Relaxed structures from a DFT study of these cases:
- an O vacancy with added F near the interface of amorphous SiO2 on amorphous InGaZnO4
- an O vacancy near the interface of amorphous SiO2 on amorphous InGaZnO4

They can include metastable forms and reference structures, such as a clean host or a free molecule. Learned potentials proposed many of the starting structures, and made any amorphous part.

A periodic cell (FGa20In20O149Si35Zn20, net moment 1 μB), relaxed in HSE06:
245
Lattice="11 0 0 0 11 0 0 0 26.3236" pbc="T T T"
O 7.624 10.012 0.064
Si 9.3 10.054 0.097
O 9.819 0.499 0.42
O 6.803 1.863 0.381
O 1.081 7.628 0.42
O 4.679 3.603 0.542
F 3.631 7.586 0.532
Zn 8.892 2.102 0.586
Ga 6.267 0.154 0.656
O 2.119 2.551 0.72
Zn 0.316 5.748 0.652
In 5.346 5.779 0.736
O 2.187 10.551 0.774
O 9.409 5.978 1.033
O 6.535 7.53 1.136
O 9.791 9.013 1.257
Zn 3.058 3.815 1.948
In 8.498 7.478 2.025
Ga 0.577 8.628 2.038
In 1.86 0.983 2.179
O 9.061 3.146 2.201
O 1 4.761 2.233
O 6.137 10.844 2.437
O 4.307 5.341 2.584
Ga 10.675 3.6 2.896
O 2.23 8.222 2.938
Zn 4.92 9.384 2.888
O 0.648 10.269 3.112
O 5.98 2.821 3.223
O 10.593 7.387 3.153
O 3.518 10.732 3.262
O 0.464 2.018 3.357
O 3.131 2.41 3.404
Zn 7.831 2.455 3.472
Zn 3.512 6.903 3.584
Ga 5.556 4.525 3.75
O 8.015 8.536 3.772
O 7.031 5.621 3.915
In 4.953 1.163 3.95
Zn 0.694 5.941 3.952
Zn 7.399 10.334 3.953
Ga 2.188 9.728 4.075
O 5.001 8.031 4.213
O 8.534 0.845 4.348
O 10.314 4.495 4.536
In 10.65 0.605 4.669
O 2.356 6.107 4.933
Zn 6.733 7.356 4.934
In 9.809 8.195 4.897
O 5.912 10.712 5.146
Ga 2.542 2.183 5.165
O 1.759 0.532 5.365
O 4.762 4.596 5.424
In 8.391 4.94 5.401
O 7.294 3.169 5.62
O 2.647 8.998 5.695
O 10.613 9.826 5.758
O 4.268 1.904 5.88
O 8.526 6.929 5.942
Zn 4.856 9.22 5.952
O 0.145 7.014 6.11
O 1.873 3.551 6.236
O 10.175 1.856 6.346
Ga 3.144 4.98 6.254
Zn 10.883 3.671 6.351
In 8.037 1.352 6.452
Ga 1.867 7.514 6.492
Ga 5.622 3.503 6.708
O 6.161 7.941 6.935
In 1.964 10.477 7.224
O 9.444 4.773 7.314
O 8.167 10.469 7.289
O 2.972 6.369 7.434
Ga 9.979 6.629 7.535
Ga 4.489 0.951 7.588
O 6.129 1.799 7.602
Zn 10.026 9.835 7.627
O 4.205 10.138 7.59
O 6.57 4.895 7.674
Ga 7.484 8.855 7.836
O 3.997 3.89 7.881
O 2.73 1.266 8.116
O 1.571 8.617 8.164
O 9.178 8.146 8.275
Zn 10.402 1.677 8.394
Ga 2.405 3.017 8.441
Zn 5.683 6.605 8.377
O 8.499 2.229 8.459
O 0.309 10.979 8.473
Ga 7.955 4.033 8.604
O 0.576 3.277 8.738
O 0.341 6.183 8.799
Ga 6.732 1.493 9.422
In 2.29 6.972 9.384
O 4.353 7.633 9.491
O 6.831 9.185 9.542
O 4.982 0.723 9.69
Ga 10.783 4.688 9.661
In 4.724 9.623 9.696
Zn 4.814 4.089 9.802
O 6.609 3.312 9.923
O 8.949 4.868 9.94
Zn 0.923 9.641 9.995
O 3.113 3.01 10.238
O 6.323 6.161 10.424
O 3.508 5.554 10.554
O 7.655 0.734 10.808
O 2.85 10.12 10.756
In 8.334 9.707 10.862
O 10.3 10.34 10.869
In 3.168 1.119 11.014
O 1.4 7.987 11.088
Ga 7.949 5.837 11.219
O 0.547 4.963 11.321
Ga 4.795 6.733 11.302
O 9.795 2.482 11.444
Zn 2.382 4.282 11.515
O 9.01 7.257 11.673
In 7.77 2.651 11.804
Ga 10.611 0.875 11.878
O 1.307 1.569 12.008
O 4.766 8.483 12.051
In 0.15 6.9 12.349
O 5.758 2.493 12.35
Zn 10.59 3.827 12.616
O 7.627 4.622 12.568
In 2.719 8.907 12.726
O 7.591 9.489 12.781
O 3.645 1.139 13.077
O 4.6 5.707 13.058
O 9.96 0.028 13.447
O 2.495 4.168 13.449
O 2.225 6.854 13.377
Si 5.159 1.54 13.543
Zn 8.537 7.913 13.511
Ga 5.785 9.195 13.508
O 5.968 0.132 13.667
O 10.285 5.486 13.658
O 10.427 8.372 13.716
Zn 7.944 0.194 13.768
O 1.399 10.108 13.769
In 5.997 4.228 13.886
Si 3.156 5.621 13.884
In 1.95 2.068 14.007
O 8.273 2.095 14.011
O 10.902 2.683 14.146
Si 10.87 9.857 14.173
O 6.711 7.783 14.401
O 4.131 9.223 14.508
O 5.167 2.546 14.777
Si 9.513 2.545 14.978
Si 9.805 5.451 15.199
O 8.7 6.637 15.413
O 9.143 4.021 15.545
O 6.39 5.324 15.505
O 3.462 5.643 15.471
Si 7.057 6.74 15.612
O 10.407 10.014 15.737
O 2.136 2.002 15.98
O 0.077 5.704 16.144
Si 4.116 9.699 16.07
O 9.782 1.547 16.215
O 5.429 10.616 16.281
O 2.803 10.515 16.497
O 7.941 10.8 16.468
Si 9.55 0.016 16.667
Si 3.64 5.132 17.001
O 6.713 7.405 17.039
Si 2.518 0.99 17.139
O 4.428 3.747 17.058
O 4.288 8.465 17.081
Si 6.556 0.209 17.248
O 6.346 1.803 17.428
O 2.146 4.984 17.625
Si 0.636 5.555 17.636
Si 4.987 2.543 17.948
O 4.511 6.121 17.948
Si 5.321 7.506 17.86
O 3.825 1.425 18.008
O 1.333 0.874 18.228
O 9.956 10.791 18.204
O 0.636 7.05 18.266
O 10.658 4.605 18.512
O 6.53 10.538 18.717
Si 10.98 0.72 19.057
O 10.199 2.114 19.265
O 5.79 8.083 19.307
O 5.338 3.128 19.423
O 2.664 8.169 19.592
Si 1.22 7.446 19.703
Si 10.408 3.619 19.763
Si 5.947 9.602 19.884
O 4.436 9.986 20.344
O 0.303 0.076 20.496
O 3.136 4.046 20.54
O 0.23 8.456 20.482
O 1.41 6.102 20.56
Si 4.721 3.868 20.7
O 9.129 4.088 20.657
O 0.675 3.617 20.753
O 5.295 5.371 20.909
Si 3.399 8.869 20.86
Si 1.8 4.67 21.157
O 6.844 9.746 21.209
Si 0.672 9.764 21.342
O 4.104 7.694 21.738
O 2.249 9.634 21.697
O 5.003 2.999 22.026
Si 5.054 6.439 22.095
Si 8.854 3.95 22.241
O 6.529 6.965 22.446
O 7.577 3.022 22.518
O 10.916 9.805 22.75
Si 6.846 10.346 22.729
O 6.151 0.802 22.78
O 1.916 4.906 22.751
O 8.977 8.04 22.803
O 8.589 5.406 22.936
Si 6.156 2.392 22.966
O 10.178 3.421 22.993
O 8.417 10.591 23.091
Si 7.942 6.872 23.175
O 4.383 5.647 23.371
Si 9.51 9.457 23.417
O 6.167 9.35 23.778
Si 2.936 5.175 23.96
O 5.815 2.793 24.494
Si 10.593 3.45 24.56
O 0.785 2.394 24.781
O 2.969 3.798 24.817
O 7.731 6.909 24.792
O 2.466 6.441 24.889
O 9.735 9.37 25.01
O 3.037 1.018 25.078
O 2.749 9.158 25.073
O 10.891 4.947 25.168
O 9.184 3.143 25.327
Si 2.274 2.436 25.428
In 8.705 5.22 25.628
In 6.39 8.439 25.556
Si 2.392 7.762 25.808
Si 3.188 10.569 25.854
Si 5.991 3.142 26.06
O 4.787 10.344 26.232
O 6.889 4.495 26.262

A periodic cell (FGa20In20O149Si35Zn20, net moment 1 μB), relaxed in HSE06:
245
Lattice="11 0 0 0 11 0 0 0 26.3236" pbc="T T T"
O 6.683 4.492 0.032
O 7.679 10.126 0.073
Si 9.352 10.122 0.135
O 6.986 1.855 0.328
O 1.018 7.739 0.403
O 9.973 0.537 0.477
O 4.615 2.929 0.495
F 3.578 7.686 0.547
Zn 8.98 2.124 0.612
O 1.964 2.704 0.704
Zn 0.147 5.86 0.661
Ga 6.323 0.238 0.76
In 5.341 5.974 0.789
O 2.278 10.659 0.809
O 9.19 6.141 0.974
O 6.332 7.861 1.261
O 9.745 9.073 1.314
Zn 3.382 3.556 1.844
In 1.541 1.073 2.02
In 8.423 7.593 2.125
Ga 0.505 8.622 2.087
O 8.962 3.173 2.225
O 0.728 4.911 2.244
O 4.34 5.245 2.523
O 6.271 10.849 2.529
Zn 5.167 9.134 2.702
Ga 10.552 3.68 2.935
O 2.092 8.112 2.99
O 0.681 10.301 3.066
O 5.943 2.793 3.191
O 10.442 7.436 3.188
O 3.744 10.412 3.195
O 3.048 2.205 3.261
O 0.331 2.067 3.359
Zn 7.788 2.394 3.508
Zn 3.466 6.848 3.577
In 4.882 1.061 3.751
Ga 5.604 4.502 3.76
O 7.079 5.597 3.898
O 7.912 8.584 3.896
Zn 0.637 5.993 3.953
Ga 2.266 9.719 3.993
O 5.014 7.898 4.197
Zn 7.297 10.357 4.293
O 8.516 0.832 4.433
O 10.266 4.506 4.605
In 10.671 0.586 4.684
O 2.325 6.076 4.925
Zn 6.708 7.257 5.006
In 9.751 8.215 4.981
Ga 2.555 2.159 5.08
O 1.851 0.472 5.257
O 4.809 4.683 5.42
O 5.681 10.762 5.362
In 8.377 4.911 5.471
O 4.366 2.033 5.643
O 7.27 3.138 5.636
O 2.652 8.957 5.66
O 10.707 9.807 5.758
Zn 4.74 8.989 5.925
O 8.505 6.906 6.002
O 1.905 3.526 6.122
O 0.124 7.003 6.112
Ga 3.151 4.964 6.235
O 10.255 1.835 6.349
Zn 10.931 3.667 6.356
In 8.116 1.389 6.543
Ga 1.848 7.494 6.478
Ga 5.603 3.485 6.696
Ga 4.702 0.692 6.946
O 6.155 7.865 6.945
O 8.202 10.358 7.047
In 2.007 10.45 7.201
O 9.479 4.753 7.348
O 2.96 6.354 7.416
O 6.107 1.681 7.64
Ga 9.992 6.607 7.565
Zn 10.066 9.832 7.623
O 4.254 10.02 7.588
O 6.604 4.848 7.674
O 2.969 1.215 7.79
O 4.018 3.885 7.833
Ga 7.497 8.825 7.789
O 1.578 8.595 8.152
O 9.203 8.153 8.279
Zn 10.469 1.679 8.41
O 8.582 2.231 8.443
Ga 2.522 2.854 8.388
Zn 5.726 6.563 8.415
O 0.367 10.979 8.461
Ga 7.964 3.975 8.627
O 0.686 3.238 8.685
O 0.351 6.151 8.809
In 2.3 6.928 9.374
Ga 6.502 1.422 9.506
O 4.359 7.59 9.513
O 6.842 9.228 9.467
Ga 10.823 4.62 9.629
In 4.69 9.589 9.682
Zn 4.793 4.055 9.779
O 6.574 3.26 9.905
O 8.977 4.793 9.957
Zn 0.935 9.599 9.997
O 4.957 0.587 10.053
O 3.131 2.897 10.197
O 6.359 6.158 10.42
O 3.539 5.483 10.542
O 7.686 0.75 10.733
In 8.327 9.735 10.809
O 2.783 10.065 10.794
O 10.312 10.325 10.851
In 3.194 1.05 11.135
O 1.395 7.916 11.072
Ga 7.984 5.803 11.211
O 0.571 4.898 11.301
Ga 4.811 6.692 11.304
O 9.829 2.435 11.442
Zn 2.394 4.193 11.473
O 9.043 7.212 11.666
In 7.796 2.619 11.771
Ga 10.645 0.836 11.891
O 1.332 1.548 12.062
O 4.765 8.441 12.065
In 0.153 6.854 12.338
O 5.787 2.466 12.378
O 7.651 4.583 12.549
Zn 10.609 3.79 12.606
In 2.712 8.86 12.723
O 7.588 9.48 12.72
O 4.626 5.677 13.049
O 3.667 1.134 13.185
O 2.526 4.13 13.421
O 2.237 6.813 13.363
Zn 8.542 7.92 13.467
Ga 5.784 9.188 13.498
O 9.977 10.989 13.452
Si 5.201 1.526 13.591
O 6.001 0.111 13.693
O 10.297 5.451 13.652
O 10.43 8.335 13.726
Zn 7.971 0.165 13.752
O 1.407 10.054 13.796
In 6.042 4.21 13.887
Si 3.176 5.585 13.863
O 8.298 2.071 13.992
In 1.962 2.08 14.06
O 10.916 2.678 14.16
Si 10.876 9.816 14.193
O 6.745 7.808 14.399
O 4.132 9.231 14.514
O 5.248 2.537 14.82
Si 9.519 2.535 14.973
Si 9.808 5.436 15.191
O 8.711 6.624 15.415
O 9.134 4.01 15.537
O 6.385 5.348 15.49
O 3.463 5.609 15.454
Si 7.074 6.753 15.606
O 10.398 9.997 15.754
O 2.126 2.023 16.035
O 0.082 5.685 16.138
Si 4.108 9.718 16.072
O 9.79 1.544 16.214
O 5.41 10.649 16.29
O 2.795 10.531 16.524
O 7.936 10.811 16.462
Si 9.545 0.018 16.669
Si 3.646 5.128 16.991
O 6.721 7.419 17.033
O 4.427 3.742 17.069
O 4.292 8.481 17.078
Si 6.554 0.221 17.246
Si 2.508 0.999 17.184
O 6.347 1.811 17.463
O 2.154 4.997 17.626
Si 0.643 5.561 17.63
Si 5.324 7.514 17.846
O 4.517 6.129 17.926
O 3.82 1.431 18.049
Si 4.984 2.549 17.972
O 9.935 10.831 18.216
O 1.32 0.894 18.278
O 0.637 7.06 18.253
O 10.667 4.625 18.521
O 6.546 10.53 18.706
Si 10.946 0.761 19.083
O 10.174 2.162 19.315
O 5.779 8.085 19.303
O 5.329 3.154 19.442
O 2.648 8.223 19.56
Si 1.219 7.471 19.685
Si 10.396 3.676 19.793
Si 5.95 9.604 19.87
O 4.446 10.016 20.33
O 0.232 0.101 20.525
O 0.218 8.473 20.463
O 3.115 4.045 20.567
O 1.438 6.141 20.56
Si 4.703 3.894 20.712
O 9.134 4.22 20.679
O 0.655 3.669 20.793
Si 3.379 8.922 20.829
O 5.249 5.409 20.908
Si 1.797 4.71 21.181
O 6.859 9.747 21.191
Si 0.642 9.779 21.333
O 4.062 7.743 21.717
O 2.228 9.693 21.662
O 5.008 3.043 22.045
Si 5.023 6.502 22.072
Si 8.822 4.025 22.252
O 7.603 3.005 22.433
O 6.504 7.042 22.376
O 6.158 0.818 22.727
Si 6.847 10.364 22.699
O 1.928 4.965 22.775
O 10.902 9.764 22.752
Si 6.186 2.406 22.928
O 8.947 8.016 22.942
O 10.154 3.55 23.012
O 8.43 5.409 23.06
O 8.411 10.581 23.108
Si 7.825 6.912 23.245
O 4.387 5.75 23.387
Si 9.51 9.459 23.46
O 6.131 9.381 23.742
Si 2.937 5.299 23.98
O 5.931 2.812 24.463
Si 10.583 3.594 24.571
O 0.823 2.582 24.725
O 3.016 3.962 24.898
O 2.439 6.589 24.857
O 7.486 6.945 24.85
O 9.774 9.437 25.049
O 3.019 1.131 25.086
O 2.771 9.279 25.099
O 10.78 5.101 25.177
Si 2.291 2.575 25.438
O 9.192 3.208 25.36
In 8.53 5.216 25.643
In 6.361 8.657 25.584
Si 2.343 7.884 25.812
Si 3.236 10.694 25.865
Si 5.99 3.025 26.061
O 4.861 10.447 26.22

A periodic cell (FGa20In20O149Si35Zn20, charge -1), relaxed in HSE06:
245
Lattice="11 0 0 0 11 0 0 0 26.3236" pbc="T T T"
O 7.511 9.9 0.023
O 6.518 4.489 0.125
Si 9.173 10.002 0.125
O 6.87 1.794 0.312
O 0.885 7.72 0.412
O 9.734 0.439 0.47
O 4.486 2.831 0.496
Zn 8.854 2.063 0.588
Ga 6.256 0.109 0.686
O 1.853 2.721 0.712
Zn 0.068 5.86 0.686
In 5.394 6.273 0.712
F 3.375 7.521 0.657
O 2.107 10.638 0.83
O 9.134 6.055 1.143
O 9.64 9.002 1.329
Zn 3.334 3.63 1.796
O 6.33 7.809 1.788
In 1.544 1.105 2.06
Ga 0.417 8.644 2.095
O 8.954 3.153 2.188
O 0.726 4.921 2.255
In 8.352 7.55 2.27
O 4.367 5.336 2.398
O 6.274 10.896 2.517
Zn 5.205 9.118 2.786
Ga 10.526 3.695 2.917
O 2.033 8.124 2.986
O 0.628 10.312 3.104
O 3.049 2.257 3.24
O 5.943 2.865 3.181
O 3.744 10.416 3.192
O 10.407 7.462 3.256
O 0.324 2.1 3.386
Zn 7.775 2.419 3.495
Zn 3.454 6.88 3.541
In 4.884 1.103 3.689
Ga 5.603 4.599 3.675
O 7.098 5.652 3.949
Zn 0.623 6.02 3.942
Ga 2.252 9.723 3.967
O 7.936 8.635 4.069
O 4.944 7.902 4.336
Zn 7.285 10.408 4.254
O 8.518 0.868 4.446
O 10.24 4.522 4.597
In 10.669 0.603 4.697
O 2.317 6.102 4.905
Ga 2.568 2.196 5.062
Zn 6.694 7.3 5.054
In 9.768 8.259 5.061
O 1.853 0.52 5.239
O 4.807 4.714 5.364
O 5.671 10.804 5.351
In 8.371 4.938 5.505
O 4.381 2.072 5.616
O 7.28 3.153 5.64
O 2.604 9.004 5.662
O 10.729 9.856 5.838
Zn 4.724 9.009 5.954
O 1.916 3.556 6.119
O 8.542 6.912 6.102
O 0.138 7.02 6.149
Ga 3.162 5 6.199
Zn 10.937 3.686 6.321
O 10.26 1.858 6.362
In 8.115 1.401 6.541
Ga 1.857 7.522 6.476
Ga 5.602 3.502 6.635
Ga 4.72 0.706 6.902
O 6.179 7.884 6.986
O 8.215 10.398 7.137
In 1.987 10.484 7.175
O 9.503 4.745 7.376
O 2.972 6.375 7.401
O 6.114 1.689 7.628
Ga 9.988 6.625 7.587
O 4.262 10.039 7.582
O 6.616 4.851 7.662
Zn 10.073 9.878 7.693
O 2.989 1.231 7.76
O 4.037 3.907 7.807
Ga 7.524 8.833 7.814
O 1.613 8.623 8.179
O 9.23 8.185 8.343
Zn 10.481 1.709 8.403
Ga 2.543 2.869 8.357
Zn 5.761 6.564 8.417
O 0.401 0.022 8.493
O 8.582 2.227 8.455
Ga 7.979 3.979 8.616
O 0.715 3.249 8.688
O 0.358 6.175 8.834
In 2.327 6.93 9.364
Ga 6.542 1.421 9.48
O 4.385 7.588 9.514
O 6.851 9.213 9.494
Ga 10.844 4.624 9.619
Zn 4.815 4.05 9.741
In 4.708 9.595 9.656
O 6.594 3.26 9.903
O 8.998 4.769 9.968
Zn 0.983 9.592 9.985
O 4.996 0.589 10.051
O 3.159 2.894 10.175
O 6.396 6.155 10.419
O 3.569 5.478 10.534
O 7.714 0.745 10.728
In 8.363 9.729 10.79
O 2.825 10.064 10.801
O 10.351 10.301 10.851
In 3.235 1.053 11.122
O 1.444 7.909 11.08
Ga 8.014 5.79 11.213
O 0.605 4.883 11.295
Ga 4.842 6.686 11.291
O 9.864 2.415 11.441
Zn 2.43 4.183 11.463
In 7.828 2.62 11.747
O 9.086 7.187 11.666
Ga 10.69 0.82 11.875
O 1.373 1.54 12.059
O 4.803 8.422 12.068
In 0.195 6.83 12.324
O 5.829 2.464 12.386
Zn 10.651 3.766 12.598
O 7.688 4.572 12.554
In 2.755 8.846 12.713
O 7.637 9.466 12.71
O 4.668 5.662 13.044
O 3.708 1.126 13.181
O 2.569 4.117 13.419
O 2.279 6.799 13.365
O 10.025 10.976 13.438
Zn 8.59 7.905 13.456
Ga 5.839 9.169 13.481
Si 5.243 1.514 13.589
O 10.341 5.426 13.646
O 6.047 0.1 13.671
Zn 8.016 0.165 13.711
O 10.477 8.316 13.705
O 1.452 10.035 13.797
In 6.079 4.196 13.886
Si 3.221 5.573 13.859
O 8.347 2.06 13.998
In 2.008 2.066 14.062
O 10.967 2.66 14.158
Si 10.917 9.796 14.175
O 6.806 7.797 14.402
O 4.205 9.203 14.51
O 5.288 2.519 14.825
Si 9.573 2.51 14.976
Si 9.865 5.415 15.187
O 3.516 5.605 15.45
O 8.767 6.599 15.414
O 6.433 5.337 15.489
O 9.204 3.986 15.552
Si 7.133 6.738 15.607
O 10.412 9.956 15.728
O 2.151 1.997 16.046
O 0.146 5.689 16.117
Si 4.192 9.71 16.057
O 9.852 1.503 16.204
O 5.467 10.68 16.266
O 2.869 10.512 16.478
O 7.974 10.812 16.498
Si 9.587 10.98 16.663
Si 3.699 5.145 16.994
O 6.797 7.403 17.039
O 4.457 3.745 17.076
O 4.389 8.499 17.092
Si 2.577 0.959 17.169
Si 6.588 0.24 17.259
O 6.391 1.832 17.494
O 2.208 5.048 17.632
Si 0.684 5.575 17.62
O 4.587 6.136 17.922
Si 5.406 7.516 17.86
O 3.876 1.421 18.037
Si 5.018 2.562 17.993
O 10.015 10.74 18.193
O 1.428 0.746 18.28
O 0.623 7.067 18.257
O 10.724 4.601 18.48
O 6.532 10.537 18.707
Si 0.033 0.673 19.045
O 10.308 2.1 19.141
O 5.853 8.081 19.319
O 5.317 3.183 19.466
O 2.633 8.18 19.588
Si 10.453 3.585 19.701
Si 1.179 7.473 19.704
Si 5.968 9.609 19.887
O 4.446 9.971 20.328
O 0.261 0.106 20.532
O 9.112 3.954 20.521
O 3.117 4.177 20.536
O 0.2 8.5 20.474
O 1.319 6.138 20.584
Si 4.691 3.943 20.732
O 0.67 3.62 20.757
Si 3.374 8.891 20.847
O 5.316 5.423 20.974
Si 1.753 4.716 21.175
O 6.88 9.809 21.19
Si 0.644 9.787 21.365
O 4.044 7.715 21.739
O 2.232 9.675 21.678
O 4.901 3.069 22.066
Si 8.798 4.06 22.098
Si 5.01 6.491 22.148
O 8.573 5.612 22.444
O 7.483 3.225 22.462
O 6.202 0.933 22.645
O 6.426 7.09 22.587
Si 6.871 10.469 22.69
O 1.851 4.931 22.772
O 8.88 8.16 22.813
O 10.908 9.81 22.782
Si 6.125 2.498 22.945
O 10.053 3.593 22.994
Si 7.936 6.902 23.12
O 8.436 10.701 23.099
O 4.296 5.712 23.402
Si 9.48 9.524 23.45
O 6.111 9.562 23.744
Si 2.845 5.266 23.991
O 5.846 2.847 24.487
Si 10.461 3.595 24.561
O 0.697 2.576 24.72
O 7.791 6.761 24.728
O 2.913 3.928 24.903
O 2.334 6.552 24.866
O 9.702 9.391 25.036
O 2.847 1.091 25.1
O 10.674 5.073 25.219
O 2.684 9.222 25.171
O 9.07 3.179 25.341
In 6.133 8.357 25.336
Si 2.162 2.551 25.445
In 8.444 5.137 25.83
Si 2.232 7.826 25.851
Si 3.11 10.673 25.911
Si 5.875 3 26.102
O 4.698 10.474 26.268

A periodic cell (FGa20In20O149Si35Zn20, charge -1), relaxed in HSE06:
245
Lattice="11 0 0 0 11 0 0 0 26.3236" pbc="T T T"
O 4.572 10.393 0.028
O 6.828 4.476 0.096
O 7.396 9.82 0.062
Si 9.061 9.963 0.134
O 6.573 1.829 0.425
O 0.92 7.615 0.399
O 9.477 0.428 0.514
O 4.529 3.76 0.457
Zn 8.7 2.095 0.629
Zn 0.279 5.722 0.645
In 5.351 5.973 0.641
Ga 6.145 0.056 0.674
O 2.03 2.531 0.666
F 3.409 7.441 0.671
O 1.89 10.51 0.711
O 9.404 5.877 1.167
O 9.651 8.944 1.276
O 6.554 7.495 1.614
Zn 3.03 3.876 1.852
Ga 0.467 8.674 2.013
In 1.8 0.995 2.138
O 9.026 3.136 2.228
O 1.006 4.782 2.223
In 8.523 7.369 2.224
O 4.372 5.436 2.521
O 6.16 10.765 2.515
Zn 5.771 8.851 2.716
Ga 10.654 3.629 2.876
O 2.106 8.169 2.92
O 0.583 10.255 3.145
O 3.377 10.869 3.11
O 5.992 2.865 3.193
O 10.5 7.429 3.223
O 0.436 2.041 3.328
O 3.12 2.535 3.307
Zn 7.823 2.47 3.546
Zn 3.517 6.954 3.511
In 4.885 1.154 3.709
Ga 5.592 4.596 3.689
Zn 0.707 6.004 3.929
Ga 2.243 9.718 3.943
O 7.128 5.631 3.954
O 7.932 8.635 3.958
O 5.025 8.006 4.268
Zn 7.307 10.427 4.298
O 8.529 0.88 4.453
O 10.35 4.528 4.527
In 10.697 0.634 4.681
O 2.377 6.178 4.903
In 9.805 8.296 4.98
Ga 2.586 2.282 5.066
Zn 6.747 7.279 5.065
O 1.813 0.647 5.344
O 5.653 10.846 5.315
O 4.854 4.759 5.4
In 8.459 4.942 5.448
O 2.653 9.068 5.631
O 4.397 2.117 5.667
O 7.324 3.186 5.653
O 10.719 9.881 5.822
Zn 4.769 9.067 5.928
O 8.591 6.937 6.021
O 0.176 7.072 6.118
O 1.957 3.626 6.181
Ga 3.205 5.064 6.206
O 10.264 1.91 6.345
Zn 10.984 3.72 6.336
Ga 1.893 7.582 6.458
In 8.144 1.434 6.553
Ga 5.634 3.543 6.657
Ga 4.723 0.759 6.94
O 6.2 7.901 6.959
O 8.208 10.417 7.106
In 2.004 10.552 7.182
O 9.542 4.787 7.333
O 3.02 6.448 7.394
Ga 10.024 6.664 7.544
O 6.148 1.714 7.643
O 4.296 10.072 7.573
O 6.641 4.889 7.679
Zn 10.078 9.897 7.667
O 4.074 3.961 7.838
Ga 7.533 8.857 7.806
O 3.028 1.259 7.86
O 1.637 8.675 8.152
O 9.238 8.199 8.309
Zn 10.507 1.748 8.396
Ga 2.568 2.93 8.359
Zn 5.757 6.591 8.411
O 0.392 0.048 8.486
O 8.613 2.267 8.463
Ga 7.994 4.01 8.617
O 0.731 3.287 8.7
O 0.386 6.21 8.806
In 2.34 6.978 9.354
Ga 6.559 1.446 9.496
O 4.399 7.627 9.512
O 6.865 9.232 9.486
Ga 10.86 4.672 9.612
In 4.719 9.631 9.654
Zn 4.839 4.092 9.764
O 6.618 3.286 9.914
O 9.012 4.83 9.945
Zn 0.986 9.633 9.977
O 5.017 0.614 10.069
O 3.176 2.947 10.191
O 6.383 6.169 10.424
O 3.561 5.528 10.537
O 7.732 0.763 10.74
In 8.369 9.736 10.797
O 2.826 10.097 10.789
O 10.352 10.323 10.846
In 3.231 1.09 11.099
O 1.438 7.945 11.071
Ga 8.012 5.819 11.206
O 0.6 4.925 11.295
Ga 4.837 6.72 11.298
O 9.865 2.454 11.439
Zn 2.43 4.229 11.464
O 9.073 7.227 11.659
In 7.832 2.647 11.758
Ga 10.681 0.85 11.863
O 1.367 1.563 12.046
O 4.794 8.451 12.074
In 0.19 6.864 12.322
O 5.83 2.487 12.386
Zn 10.657 3.797 12.602
O 7.685 4.605 12.551
In 2.745 8.88 12.709
O 7.621 9.483 12.71
O 4.652 5.686 13.051
O 3.701 1.15 13.163
O 10.013 0.003 13.424
O 2.548 4.146 13.419
O 2.266 6.829 13.365
Zn 8.577 7.923 13.462
Ga 5.823 9.194 13.493
Si 5.232 1.537 13.585
O 10.327 5.455 13.643
O 6.033 0.121 13.681
Zn 8.003 0.186 13.684
O 10.464 8.342 13.698
O 1.438 10.065 13.794
In 6.067 4.22 13.881
Si 3.203 5.598 13.864
In 1.999 2.082 14.048
O 8.333 2.076 13.987
O 10.953 2.676 14.159
Si 10.901 9.825 14.167
O 6.793 7.82 14.408
O 4.184 9.223 14.515
O 5.267 2.545 14.818
Si 9.556 2.523 14.972
Si 9.844 5.428 15.182
O 8.75 6.616 15.418
O 9.175 4 15.536
O 6.417 5.356 15.487
O 3.49 5.622 15.457
Si 7.115 6.756 15.611
O 10.386 9.977 15.715
O 2.144 2.009 16.029
O 0.123 5.676 16.121
Si 4.165 9.719 16.067
O 9.816 1.515 16.204
O 5.448 10.676 16.282
O 2.841 10.52 16.489
O 7.953 10.806 16.539
Si 9.566 10.99 16.67
Si 3.673 5.151 16.998
O 6.769 7.415 17.043
O 4.439 3.755 17.076
O 4.353 8.499 17.095
Si 2.555 0.978 17.163
Si 6.562 0.239 17.282
O 6.373 1.836 17.489
O 2.182 5.041 17.638
Si 0.653 5.558 17.626
O 4.561 6.14 17.928
Si 5.376 7.522 17.863
O 3.857 1.428 18.03
Si 5 2.566 17.985
O 10.019 10.733 18.19
O 1.398 0.805 18.273
O 0.582 7.054 18.255
O 10.693 4.572 18.481
O 6.476 10.557 18.741
Si 0.017 0.673 19.055
O 10.241 2.075 19.181
O 5.821 8.087 19.323
O 5.303 3.171 19.463
O 2.604 8.121 19.621
Si 10.421 3.568 19.714
Si 1.133 7.447 19.709
Si 5.907 9.611 19.907
O 4.376 9.943 20.338
O 0.285 0.081 20.526
O 3.111 4.183 20.542
O 0.161 8.479 20.479
O 9.102 3.974 20.562
O 1.247 6.095 20.563
O 0.667 3.571 20.736
Si 4.683 3.92 20.735
Si 3.344 8.834 20.88
O 5.331 5.39 20.979
Si 1.725 4.691 21.158
O 6.787 9.805 21.231
Si 0.617 9.758 21.376
O 2.195 9.597 21.722
O 4.059 7.672 21.763
O 4.884 3.027 22.058
Si 8.79 3.99 22.145
Si 5.004 6.43 22.173
O 7.458 3.163 22.478
O 8.605 5.524 22.608
O 1.795 4.93 22.748
O 6.425 6.987 22.663
Si 6.802 10.428 22.748
O 6.123 0.894 22.778
O 8.862 8.131 22.784
O 10.858 9.808 22.781
Si 6.084 2.476 22.984
O 10.05 3.436 22.987
O 8.381 10.681 23.079
Si 7.951 6.87 23.17
O 4.264 5.607 23.382
Si 9.426 9.512 23.44
O 6.108 9.479 23.807
Si 2.823 5.119 23.968
O 5.785 2.896 24.514
Si 10.45 3.405 24.557
O 2.837 3.693 24.726
O 0.623 2.325 24.759
O 7.871 6.806 24.788
O 2.857 0.931 25.037
O 2.364 6.346 24.954
O 9.613 9.4 25.03
O 2.693 9.06 25.12
O 10.79 4.88 25.192
O 9.047 3.098 25.335
Si 2.127 2.361 25.379
In 6.087 8.196 25.375
In 8.652 5.165 25.772
Si 2.277 7.686 25.854
Si 3.012 10.519 25.888
Si 5.869 3.179 26.109
